DFT results

With SevenNet-l3i5 (machine-learned potential), we obtain for Ba<sub>2</sub>FeI<sub>6</sub> [Fm-3m] a lowest Γ-point phonon frequency excluding acoustic modes (imaginary reported as negative) of -40.47 cm-1.
Calculations on a sheet of MoS2 (on the lattice of MoSe2) with DFT-PBEsol yield an electron affinity χ of 4.8 eV.